Simulation summary

[r²SCAN+rVV10] tetragonal HgIn2SnAs4 [#121]: modulus of rigidity (G) = 27 GPa, Young's modulus = 70 GPa
[DFT (PBEsol)] cubic Lu3GaC [#221]: modulus of rigidity (G) = 79.8 GPa, Young's modulus = 187 GPa
[r2SCAN meta-GGA] hexagonal Mn7B3 [#186]: modulus of rigidity (G) = 82 GPa, Young's modulus = 195 GPa
[r2SCAN meta-GGA] hexagonal Ba2Ge [#189]: modulus of rigidity (G) = 12 GPa, Young's modulus = 32 GPa